First-principles data

PBEsol predicts that Hf-substituted anatase TiO2 (1 Hf on Ti sites per 8 formula units) ((001) film at +2% biaxial strain, space group P2, the ideal anatase cell's axes a ≤ b) (remark: the same calculation in r2SCAN+rVV10 missed its lab check; the cell is polar, so this may be a frozen ferroelectric's response; r2SCAN+rVV10 missed a lab check of how strain shifts anatase's soft mode) has a polar soft-mode frequency ω_SM along a of 51 cm^-1, a soft-mode frequency ω_s in the b direction of 51 cm^-1, an ω_soft (E ∥ c) of 113 cm^-1, a soft-mode fraction of the ionic dielectric constant along a of 0.10, a proportion of the ionic dielectric response along b arising from the soft phonon of 0.10 and a proportion of the ionic dielectric response along c arising from the soft phonon of 0.18.
r2SCAN + transition-state theory with a kT/h prefactor gives near-interface Si dangling bond (back bonds: 2 N, 1 O) in Si2N2O on Si(001) (3.4 Å into the amorphous Si2N2O from interface 2, total charge 0, reaction: Si-H + HF → Si-F + H2) (remark: one path at one site in one model; not checked against measurements) a decadic logarithm of the ZPVE-corrected rate constant of the reverse reaction in s⁻¹ at 125 °C of -15.8 and a decadic logarithm of the ZPVE-corrected rate constant of the reverse reaction in s⁻¹ at 400 °C of -3.8.
r2SCAN+rVV10 predicts that the reaction O(g) → O(surface) on O adsorbed on clean RuAl(110), coverage 12.0 nm⁻² (1.00 nm² surface cell) (remark: this method missed its lab check; a rebuilt layer, which a real surface needn't reach; r2SCAN+rVV10's magnetism here may be an artefact; this coverage is unstable against its neighbours, or a lower structure was missed) has a mean energy change of the reaction on going from zero to this coverage of -6.52 eV.
harmonic transition-state theory on r2SCAN+rVV10//rev-vdW-DF2 predicts that the surface reaction chd(ads) → cyclo[CH2CHCHCHCHCH](ads) + H(ads) on Ru(10-11) (chd: 1,3-cyclohexadiene) (remark: the same calculation in rev-vdW-DF2 missed its lab check on barriers) has a log₁₀(k_−1/s⁻¹), reverse step, per site with θ = 1 for each reacting adsorbate, T = 300 °C of 5.5 and a base-10 logarithm of the reactive sticking coefficient at 300 °C of 0.0.
r2SCAN+rVV10 gives isolated In atom on substrate-free 1T-HfSe2 single layer with a cross-layer Se vacancy pair on nearest-neighbour top and bottom sites (adsorbed state, 46-atom supercell of the sheet) an E_HOMO − E_vac (atom side) of -4.79 eV and an E_LUMO vs. vacuum level on the side with the atom of -4.69 eV.
HSE06 gives interstitial H in amorphous In-Zn-O with an In/Zn atomic ratio of 5/1 (average of all samples) (remark: a learned potential made the glass; not checked against measurements; the RPA puts such levels lower in energy; some of its traps are shallow in r2SCAN, and may ionise in a larger cell) a CTL (+1/-1) depth from the CBM, most stable site at each charge of -0.88 eV.
rev-vdW-DF2 gives interstitial selenium embedded within a suspended 2H-phase WSe2 monolayer subjected to 2% equibiaxial compression (remark: the same atoms are lower as another defect; such values missed their lab check) a trap level E_t − E_v (0/−1) of 1.85 eV, a trap depth E_c − E_t (0/−1) of -0.31 eV and a (0/-1) transition level referenced to vacuum of -3.38 eV.
r2SCAN+rVV10 predicts that vacancy-compensated La-doped ZrO2 (monoclinic, P21/c) with 12.5% La on cation sites and 3.12% vacancies on O sites (in-plane cell vectors of the polar phase's (111) plane scaled by +2% biaxial strain, own orientation of lowest energy, one special quasi-random Zr28La4O62 cell) has a volumetric mass density of 6.002 g/cm^3 and an effective polar phonon frequency of 310 cm^-1.
r2SCAN+rVV10 predicts that the etch step (*Si)2(*SiH)SiH + MeOH(g) → (*Si)2(*SiH)Si(OCH3) + H2(g) (MeOH replacing H) on mono-H-terminated Si(100)-(2×1) (one H bonded to each dimer atom) (1.18 nm² surface cell) has a ΔE_ZPE for the barrier measured from the adsorbed state of -0.11 eV, a ΔZPE‡ (separated reactants → TS) of -0.08 eV, a zero-point correction to the adsorption energy before reaction of 0.03 eV and a zero-point energy correction to the reaction energy, from separated reactants to separated products of -0.18 eV.
HISS predicts that a Zn-for-Si substitution in β-trisilicon tetranitride (net magnetization 1 μB (q = +1), 2 μB (q = 0)) (remark: the spin is unsure; a lower electronic state was found; one vibration describes it poorly; such values missed their lab check) has an effective phonon energy ħΩ in charge state +1, along the +1/0 configuration coordinate of 89 meV, a S (q = 0, from the q = +1 geometry) of 110, an effective phonon energy ħΩ in charge state 0, along the +1/0 configuration coordinate of 41 meV and a spectral width of the emission at T = 0 K (e⁻ capture, initial q = +1) of 0.92 eV.
ωB97X-D3(BJ) predicts that gaseous GeCl3(NCO) (name: trichloro(isocyanato)germane) has a Ge–Cl distance (center to ligand) of 2.114 Å, an interatomic distance d(Ge-N) of 1.801 Å, an angle Cl-Ge-Cl of 110 °, a minimum bond angle θ(Cl–Ge–N) of 109 ° and a largest ∠Cl–Ge–N of 110 °.
DD-PBE0 + transition-state theory with r2SCAN prefactors predicts that interstitial H in amorphous InGaZnO4 (cooled at 3 K/ps) (mean over sites) (remark: a learned potential made the glass; not checked against measurements; only 11 of 32 sites gave a value; in r2SCAN it would probably ionise first at some sites; a larger cell would probably lower r2SCAN's barrier at most sites) has a log10 of the hop rate (s⁻¹) for the lowest-barrier jump of metal-bound H to form a hydroxyl, charge state -1, 100 °C of -1.8, a log10 of the hop rate (s⁻¹) for the lowest-barrier jump of metal-bound H to form a hydroxyl, charge state -1, 250 °C of 2.5 and a log10 of the hop rate (s⁻¹) for the lowest-barrier jump of metal-bound H to form a hydroxyl, charge state -1, 400 °C of 4.9.
HSE06 gives interstitial Cr in baddeleyite (zirconium(IV) oxide) (μ_i = μ_i(pure element) for every species) (remark: a lower state may be missing; a hybrid suits this metal reservoir poorly; not checked against measurements) a ΔH_f (E_F = E_VBM + E_g/2) of 0.22 eV, a most stable charge state with the Fermi level at midgap of 2 e, a formation energy E_f of the defect with charge +4 for a Fermi level at the top of the valence band of -8.09 eV, a formation energy E_f of the defect with charge +3 for a Fermi level at the top of the valence band of -7.29 eV, a formation energy E_f of the defect with charge +2 for a Fermi level at the top of the valence band of -5.04 eV and a formation energy E_f of the defect with charge +1 for a Fermi level at the top of the valence band of -1.25 eV.
HSE06 predicts that interstitial Pt in α-quartz silicon(IV) oxide (net magnetization 0 μB (q = +2), 1 μB (q = +1)) (remark: such barriers missed their lab check, and real ones can be far lower) has a classical thermal barrier for hole capture from the 1D configuration-coordinate model, starting charge state +1 of 0.08 eV and a ΔE_b for h⁺ capture (Marcus), initial charge state +1 of 0.01 eV.
r2SCAN+rVV10 gives the reaction O-H* + RuO4 → O* and (RuO4·H)* on TiN(111) covered by a complete O layer continuing the N sublattice, with H on one third of the O atoms (0.93 nm² supercell) (remark: this method missed its lab check on barriers) a ΔE_TS (vs. separated reactants) of -3.49 eV.
r2SCAN+rVV10 gives a free-standing (10-11) film of 8 cation layers cut from hexagonal (P-3m1) La2O3 (orientation given in the axes of a 3.9 × 3.9 × 6.1 Å cell, both faces clean) (remark: not checked against measurements) a surface energy γ (mean of both faces) of 1.50 J/m2, an energy relative to the bulk hexagonal (P-3m1) phase of 319.5 meV per cation and a vacuum-level difference ΔE_vac between the two sides (absolute value) of 0.01 eV.